First-principles data

r2SCAN+rVV10 gives atomic N adsorbed on diamond(111), with one H on each top C atom (coverage 1.14 per nm², reacted: NH (with H from the surface, on C)) (remark: not checked against measurements; other products may be lower) an adsorption energy of the reacted state relative to the gas-phase molecule (negative if exothermic) of -2.82 eV. DFT-r2SCAN gives interstitial Ti at the perfect screw dislocation in Ge (Fd-3m) (Burgers vector 1/2⟨110⟩, line along ⟨110⟩, core structure: glide set, reconstructed with a double period, one defect per 16.1 Å of line) (remark: this method missed its lab check in Si; the core shifts or is rebuilt, so it depends on the defects' spacing) a defect–dislocation interaction energy, attraction counted as positive, Fermi energy 0.05 eV above the valence band edge of 1.01 eV and a defect–dislocation interaction energy, attraction counted as positive, Fermi energy 0.15 eV above the valence band edge of 1.17 eV. DFT-HSE06 predicts that Ga_{Si}-Li_{i} in α-quartz SiO2 (charge -1, spin 1/2, about C1 symmetry, nucleus: O with 1 Si at 1.57 Å and 1 Ga at 1.85 Å, 1.85 Å from the atom with the most spin) (remark: this charge is never the stable one) has an isotropic ¹⁷O hyperfine constant A_iso of -58.2 MHz, a ¹⁷O anisotropic HFCC A_aniso (A∥ = A_iso + 2A_aniso) of -5.92 MHz, a ¹⁷O C_Q of -4.17 MHz, a η_Q of 0.53, an integrated spin magnetization in the atom's Voronoi volume of 0.043 electrons and a s-orbital spin population in the atom's PAW sphere of 0.006 electrons. PBEsol on r2SCAN+rVV10 geometries gives defective anatase TiO2 (12 f.u. cell, 4 Ti → P, 1 Ti vacancy) (lowest-energy config. found, stress σ = 0, s.g. P1, ideal anatase axes a ≤ b) (remark: not checked against measurements; the anatase cell is partly reconstructed) a mean Z*_aa(O) of -2.41 e, a site-averaged b-axis Born effective charge of oxygen of -2.35 e and an average dynamical effective charge of oxygen in the c direction of -2.23 e. RPBE gives MoCo2B4 (Immm) (remark: not checked against measurements) a Fermi surface area (both spin channels included) of 20.5 Å⁻², a ⟨v_F⟩ of 4.27 ×10⁵ m/s and a N(E_F) of 0.281 states/(eV atom). detailed balance with unit sticking on rev-vdW-DF2 predicts that AlH2(acac)(ads) on Co(0001) (acac: acetylacetonate) (remark: this method missed its lab check on binding energies; some starts fell apart, so it may be short-lived) has a base-10 logarithm of the desorption rate constant in s⁻¹ at 200 °C of -1.3, a base-10 logarithm of the desorption rate constant in s⁻¹ at 300 °C of 2.3 and a base-10 logarithm of the desorption rate constant in s⁻¹ at 400 °C of 4.8. DFT-r2SCAN gives Bi on Ru's site in amorphous Ru72B28 (mean over sites) (remark: this method missed its lab check; a learned potential made the glass; other atoms move most in some hops; some hops end in hardly any well; some hops differ from the host atom's; only 1 site gave a value; sites were chosen for an easy hop of the host's atom) an activation energy offset from ruthenium self-diffusion by vacancy hopping (migration energy difference minus vacancy binding energy) of -2.10 eV. DFT-HSE06 predicts that the Ni_{Ta} defect in LiNbO3-type LiTaO3 (remark: less sure for a partly filled d or f shell; the host's gap is unsure; this method missed its lab check) has an E(+/-) - E_VBM of 1.53 eV and an E_CBM - E(+/-) of 3.89 eV. DFT-r2SCAN predicts that Ga_{Al}-Y_{Al} in AlN (q = 0) (remark: such values missed their lab check) has an initial-state shift in N 1s core-electron binding energy (ΔCEBE) from its perfect-crystal value, for a single atom 1.3 Å from the defect center of -0.11 eV, an initial-state shift in N 1s core-electron binding energy (ΔCEBE) from its perfect-crystal value, for a single atom 2.2 Å from the defect center of -0.50 eV, an initial-state chemical shift of the N 1s binding energy with respect to the defect-free host, averaged over 2 atoms located 2.5 Å from the center of the defect of 0.26 eV, an initial-state chemical shift of the N 1s binding energy with respect to the defect-free host, averaged over 2 atoms located 3.3 Å from the center of the defect of -0.50 eV, an initial-state shift in N 1s core-electron binding energy (ΔCEBE) from its perfect-crystal value, for a single atom 3.4 Å from the defect center of 0.13 eV and an initial-state shift in N 1s core-electron binding energy (ΔCEBE) from its perfect-crystal value, for a single atom 4.3 Å from the defect center of 0.44 eV. HSE06+rVV10 on r2SCAN+rVV10 geometries predicts that one Mg atom on defect-free freestanding single-layer GaS (remark: not checked against measurements; the highest hop lies on one face, not in the crossing) has an E_b for penetration through the sheet, from the landing site of 1.46 eV. DFT-r2SCAN gives a Ga atom (bonded to 4 O; 2.72 Å from the defect) at interstitial H (charge -1; as a hydroxyl; nearest metals Zn at 2.5 Å, Zn at 2.6 Å, Zn at 2.6 Å, Ga at 2.7 Å and In at 2.7 Å) in amorphous InGaZnO_x (In/Ga/Zn molar ratio 2/1/3) (remark: such values missed their lab check; a learned potential made the glass; it may ionize in a larger cell; metals trap two of the electrons, and in HSE06 such forms are almost never as stable as charge +1) a NQCC C_Q for Ga-71 of 15.3 MHz and an asymmetry parameter η of the electric field gradient tensor of 0.79. LAK on r2SCAN geometries predicts that a Zn atom (neighbours O at 1.94, 1.99 and 2.03 Å; H at 1.67 Å; nearest metal Zn at 2.69 Å; 1.67 Å from the defect) at an O vacancy with one H 2.1 Å away (charge -1; as H on metal; the missing O was bonded to 1 Ga and 3 Zn; the metals nearest to the vacant site are Ga at 1.5 Å, Zn at 1.7 Å, Zn at 1.8 Å, Zn at 2.0 Å and Zn at 3.3 Å) in amorphous InGaZnO_x (In/Ga/Zn molar ratio 1/1/2) (remark: such values missed their lab check; a learned potential made the glass; it may ionize in a larger cell; metals trap two of the electrons, and in HSE06 such forms are almost never as stable as charge +1) has a zinc-67 quadrupolar coupling C_Q of 11.0 MHz and an asymmetry parameter η of the electric field gradient tensor of 0.77. DFT-r2SCAN predicts that Sn segregated at the Σ7 (321)[-111] symmetric tilt grain boundary in fcc Ir (Ir-site substitution at the site of greatest compression, GB area per solute 0.83 nm²) (remark: this method missed its lab check) has an E_seg vs. substitutional solute in bulk Ir (E_seg < 0: segregation favored) of 0.23 eV. DFT-PBEsol gives Ca and Si co-doped wurtzite GaN (8.33% and 8.33% of cation sites, respectively) ((0001) film, equibiaxial strain 0%, one SQS realization (Ga40Ca4Si4N48), single polarization domain) (remark: not checked against measurements) a piezoelectric stress constant e33 of 0.77 C m⁻², a piezoelectric stress constant e31 of -0.39 C m⁻², a piezoelectric stress constant e15 of -0.33 C m⁻² and an effective thin-film piezoelectric coefficient e31,f of -0.63 C m⁻². RPBE ΔSCF on r2SCAN+rVV10 geometries gives a B atom (bonded to 3 Cl, and to 2 Cu of the surface) of intact adsorbed BCl3 on clean Cu(100) (adsorbate coverage of 0.99 per nm²) (remark: not checked against measurements) a work-function-corrected B 1s binding energy shift vs. B with 3 bonded Cl neighbours in BCl3 vapour (Φ of the adsorbate-free surface added) of -4.04 eV. DFT-HSE06 predicts that Na_{Zn}-V_{S} in cubic ZnS (global-minimum configuration found for each charge state) (remark: not checked against measurements) has a minimum principal component of the elastic dipole tensor, charge state +1, Fermi level at the valence band maximum (positive for expansion) of 7.5 eV, a middle of the three eigenvalues of the elastic dipole P, charge state q = +1, Fermi level pinned at the VBM, P > 0 for expansion of 10.2 eV and a highest principal component of the elastic dipole tensor, P_max (charge state +1, Fermi level at the valence band maximum, positive for expansion of the host) of 10.2 eV. ωB97M-V/SMD//B3LYP-D4 predicts that the aqueous oxidation of the Ge-Ge bond of GeH-Ge at a corner of a ten-atom cage cut from germanium and capped with H, as on a (111) face (a cluster model of germanium) by H2O2 (3 further explicit waters, etchant at 1 mol/L, one-step oxidation) (remark: this method missed its lab check; probably too high, as this functional overestimates saddles with a long O-O bond) has a free-energy barrier relative to infinitely separated reactants, 2 Ge-O bonds form, Ge-Ge breaks, O-O breaks, 4 H transfers, 25 °C of 175.7 kJ/mol. DFT-r2SCAN gives an O atom (bonded to 2 In and 2 Zn; to 2 In and 1 Zn without the defect; 3.46 Å from the defect) at an O vacancy with one H 3.8 Å away (charge -1; as H on metal; the missing O was bonded to 1 In, 1 Ga and 2 Zn; the metals nearest to the vacant site are Zn at 1.6 Å, In at 1.6 Å, Zn at 2.1 Å, Zn at 2.4 Å and Ga at 2.9 Å) in amorphous InGaZnO_x (In/Ga/Zn molar ratio 1/1/4) (remark: such values missed their lab check; a learned potential made the glass; it may ionize in a larger cell; metals trap two of the electrons, and in HSE06 such forms are almost never as stable as charge +1; the sign means little, as η is near 1) a ¹⁷O NMR quadrupolar coupling parameter C_Q of 1.42 MHz and an asymmetry parameter η of the electric field gradient tensor of 0.95. rev-vdW-DF2 predicts that an ordered monolayer of the alcohol C4H10O (R-OH → RO* + H*, R = butyl, H* on a surface anion) on adsorbate-free monoclinic ZrO2(-111) surface (2.25 molecules/nm², 1 per cell) has a number of gauche defects in the chains of 0 per cell, an average number of bonds to the surface of 1 per molecule and a bond distance between the adsorbate O and the surface Zr of 2.05 Å. r2SCAN+rVV10 predicts that a (001) slab in vacuum with 6 cation layers cleaved from bulk θ-Al2O3 (space group C2/m) (indexed with a = 11.8 Å, b = 2.9 Å, c = 5.6 Å, no adsorbates) (remark: the same calculation in HSE06 missed its lab check; the k-mesh can miss a band edge) has an average bulk-referenced IP of the two surfaces of 10.13 eV. DFT-r2SCAN predicts that the Ru_{Al} defect in ordered Ga0.875Al0.125As (F-43m) (atomically ordered alloy) has a nearest-neighbour Ru–As distance, charge state +1 of 2.38 Å, an off-centre displacement of the Ru atom at charge +1 of 0.04 Å, a nearest-neighbour Ru–As distance, charge state 0 of 2.38 Å and an off-centre displacement of the Ru atom at charge 0 of 0.03 Å. one-shot HSE06 on r2SCAN+rVV10 orbitals and geometries predicts that a free-standing (-111) film of 6 cation layers cut from monoclinic (P21/c) ZrO2 (bare, doped with 1 Zn for Zr and 1 O vacancy per 44 Å² cell, dopants in the middle layers) (remark: not checked against measurements) has a doping energy with wurtzite ZnO as Zn reservoir and monoclinic ZrO2 as product phase of 2.060 eV per Zn. RPBE//rev-vdW-DF2 predicts that the decomposition of surface-bound CH3CH2I to surface-bound C2H5 and I on Mo(110) with 3.6 coadsorbed PF3 per nm² (1.12 nm² surface supercell) (remark: further bonds break past the saddle) has an activation barrier relative to the adsorbed reactant of 0.23 eV, a reverse reaction barrier with respect to separately adsorbed products of 2.07 eV and a change in transition-state energy from the clean surface, with both energies relative to the gas of -0.15 eV. r2SCAN-D4/SMD//B3LYP-D4 predicts that the aqueous cleavage of the In-As bond of In(OH)2(H2O)-AsH2 (a cluster model of InAs) by OH⁻ (1 further explicit water, etchant at 1 mol/L, hydrolysis) (remark: this method missed its lab check; includes the metal's uptake of water; the metal may hold too few waters; with so few waters the separated reactants lie too high, so the etchant seems too reactive) has a G(reactant complex) − G(separated reactants) at 25 °C of -56.2 kJ/mol, a Gibbs energy of the first transition state relative to the separated reactants, In-As breaks, 25 °C of 48.6 kJ/mol, a Gibbs energy of the intermediate with respect to the separated reactants at 25 °C, broken-bond species with no new non-water group on the metal of 41.2 kJ/mol, a G(TS2) − G(separated reactants) for H transfer at 25 °C of 41.9 kJ/mol and a ΔG_PC relative to isolated reactants (T = 25 °C) of -5.8 kJ/mol. r2SCAN with semicore states predicts that an In atom (bonded to 6 O at 2.08 to 2.32 Å) (the 2nd highest in coupling of 3 such) in amorphous InGaZnO_x (In/Ga/Zn molar ratio 3/1/1) (defect-free quenched configuration #5) (remark: such values missed their lab check, which had only other elements; a learned potential made the glass) has a C_Q(¹¹⁵In) of -222 MHz. DD-r2SCAN predicts that Ge_{Si}-S_{C} in 4H-SiC (hh configuration (C at an h site, Si at an h site), magnetic moment 0 μB in charge state +2 and 1 μB in charge state +1) (remark: the pair isn't bound at some charges; such barriers missed their lab check, and real ones can be far lower) has a classical h⁺ capture barrier (CCD curve crossing, q_initial = +1) of 1.48 eV. LAK on r2SCAN geometries predicts that an O atom (bonded to 1 In and 3 Zn; 3.00 Å from the defect) at an O vacancy (charge +2; the missing O was bonded to 4 Zn; nearest metals Zn at 2.0 Å, Zn at 2.4 Å, Zn at 2.8 Å, Zn at 2.8 Å and Zn at 3.1 Å) in a-InZnO (In:Zn = 1:2) (remark: such values missed their lab check; a learned potential made the glass; includes a lasting rearrangement of the glass) has a ¹⁷O NMR quadrupolar coupling parameter C_Q of 2.04 MHz. r2SCAN ΔSCF on r2SCAN+rVV10 geometries gives a C atom (bonded to 3 C and Ru) of intact adsorbed Ru(EtCp)2 on beta-Si3N4 (0001) (clean surface) (adsorbate coverage of 0.67 per nm²) (remark: not checked against measurements; the surface is metastable, as it has a lower form; partly dissociated, with a bond stretched by over 18%) an initial-state part of the C 1s shift (relative to C bonded to 3 C and Ru in gaseous Ru(EtCp)2) of 2.24 eV. r2SCAN+rVV10 on rescaled rev-vdW-DF2 geometries gives a single Ge_Ti substitutional defect in the first atomic layer of C54-TiSi2(131) with mixed Si/Ti termination (indexed with a < b < c) (remark: the same calculation in rev-vdW-DF2 missed its lab check on pure metals) a reaction energy ΔE for host + Ge(s) → Ge-substituted host + Ti(s) of 1.42 eV and a seg. energy (ref. like site at depth 4.6 Å, negative favors this site) of -2.94 eV. r2SCAN+rVV10 gives a lone In ad-atom on Au(100) a shortest distance to an Au atom at the transition state of the lowest-barrier hop of 2.71 Å, a Δz from the clean surface's topmost atom, at the saddle point of the hop with the lowest activation energy of 2.22 Å, a Bader charge at the saddle point of the lowest-barrier hop of 0.60 e and a magnitude of the adatom's Hirshfeld magnetic moment (spin only) at the easiest hop's transition state of 0.00 μ_B. transition-state theory with Eckart tunneling on ωB97M-V//ωB97X-D3(BJ) gives the gas-phase protolysis W(CH3)6 + HCOOH → W(HCOO)(CH3)5 + CH4 (remark: this method missed its lab check on rates) a base-10 logarithm of the limiting high-pressure rate constant k_∞ in cm³ molecule⁻¹ s⁻¹ at 100 °C of -18.3, a base-10 logarithm of the limiting high-pressure rate constant k_∞ in cm³ molecule⁻¹ s⁻¹ at 200 °C of -17.9, a base-10 logarithm of the limiting high-pressure rate constant k_∞ in cm³ molecule⁻¹ s⁻¹ at 300 °C of -17.6 and a base-10 logarithm of the limiting high-pressure rate constant k_∞ in cm³ molecule⁻¹ s⁻¹ at 400 °C of -17.3. DFT-HSE06 gives the Re_{Ga} defect in beta-Ga2O3 (charge +1, spin 3/2, on the Ga site with 6 O at a mean 2.00 Å, about Cs symmetry, nucleus: Ga with 4 O at 1.83 to 1.86 Å, 3.39 Å from the atom with the most spin, mean of 2 alike) a ⁶⁹Ga nuclear quadrupole coupling eQV_zz/h of 16.8 MHz, a η_Q of 0.07, an integrated spin magnetization in the atom's Voronoi volume of 0.007 electrons, a s-orbital spin population in the atom's PAW sphere of 0.003 electrons, a p-projected spin magnetization within the atom's PAW sphere of 0.004 electrons and a d-projected spin magnetization within the atom's PAW sphere of 0.002 electrons.